Computed values

Pd3Ni5 in P2/m, +2.25% shear strain between [100] and [010] by GGA-PBEsol → net magnetic moment μ 0.56 μ_B/atom
Mg₇Ti in P6̄m2, biaxial ε∥ = -0.75%, (0001) plane by AM05 → net magnetic moment μ 0.18 μ_B/atom
V₂RhCo₃ in P6₃/mmc by GGA-PBE → net magnetic moment μ 0.00 μ_B/atom
Hg₂CrO₄ in I4/mmm by TPSS → net magnetic moment μ 0.16 μ_B/atom